r²SCAN+rVV10 run on HoInCl₆ (C2, monoclinic) finished: enthalpy of formation = -2.05 eV per atom
r²SCAN+rVV10 run on Tl2Mg2Te3 (P-3m1) finished: enthalpy of formation = -0.66 eV per atom
r²SCAN+rVV10 run on Ag₂ZnBr₄ (Fd-3m, cubic) finished: enthalpy of formation = -0.66 eV per atom
r2SCAN run on CuGaCl₄ (P-42c, tetragonal) finished: enthalpy of formation = -1.10 eV per atom
r2SCAN run on Zr3N4 (P2/m) finished: enthalpy of formation = -1.47 eV per atom
r2SCAN run on HfPd2Cu (P4/mmm) finished: enthalpy of formation = -0.48 eV per atom
r2SCAN run on Y₂Os₂Al (C2/c, monoclinic) finished: enthalpy of formation = -0.41 eV per atom
PBEsol run on CaLu₂O₄ (Fd-3m, cubic) finished: enthalpy of formation = -3.42 eV per atom
HSE06+D3 run on SnS₂Cl₂ (P2₁/c, monoclinic) finished: enthalpy of formation = -0.65 eV per atom
HSE06+D3 run on CdIn₂Te₂O₁₀ (P4₂/mnm, tetragonal) finished: enthalpy of formation = -1.27 eV per atom
r2SCAN run on AcPd₂Zn₂ (I4/mmm, tetragonal) finished: enthalpy of formation = -0.67 eV per atom
r2SCAN run on Y7Sn3C2 (I4/mmm) finished: enthalpy of formation = -0.82 eV per atom
r2SCAN run on LaScO₃ (R3c, rhombohedral) finished: enthalpy of formation = -3.81 eV per atom
r2SCAN run on K₂Si₄O₉ (P-3, trigonal) finished: enthalpy of formation = -2.84 eV per atom [measured: K2Si4O9 (phase not stated): formation enthalpy = -4315.8 kJ/mol (298 K)]
HSE06+D3 run on Zn₂ScO₂N (R3m, rhombohedral) finished: enthalpy of formation = -1.82 eV per atom
r2SCAN run on PaNiGa₅ (P4/mmm, tetragonal) finished: enthalpy of formation = -0.43 eV per atom
r2SCAN run on Sr₂MgNi₂ (P4/mbm, tetragonal) finished: enthalpy of formation = 0.10 eV per atom
r2SCAN run on ScNiGa₄ (Cmcm, orthorhombic) finished: enthalpy of formation = -0.49 eV per atom
r2SCAN run on Zr₅Ge₃ (P6₃/mcm, hexagonal) finished: enthalpy of formation = -0.87 eV per atom
vdW-DF3-opt2 run on alpha-GeS finished: enthalpy of formation = -0.34 eV per atom [measured: formation enthalpy = -69 kJ/mol (298 K)]
r2SCAN run on NaIrS2 (R-3m) finished: enthalpy of formation = -0.85 eV per atom
r²SCAN+rVV10 run on BaSbS₃ (P2₁/c, monoclinic) finished: enthalpy of formation = -1.20 eV per atom
r2SCAN run on Hf₂In₂N (P6₃/mmc, hexagonal), no spin finished: enthalpy of formation = -0.90 eV per atom
PBE run on Ca5Sb3 (P63/mcm) finished: enthalpy of formation = -1.00 eV per atom